Computed values

Q: What does optB88-vdW//rev-vdW-DF2 give for MoO₂Br₂* → MoOBr₂* + O* on Mo(110) already carrying 10.7 × 10¹⁴ NH/cm² (1.12 nm² cell) (remark: the same calculation in rev-vdW-DF2 missed its lab check on clean surfaces' barriers; the layer rearranges into a higher form than its reference, and a lower one may exist; no saddle, and the path may rise further)?
A: The proposed-path barrier height above the adsorbed initial state is 0.61 eV and the apparent barrier along the proposed path, referenced to the gas-phase reactant is -2.27 eV.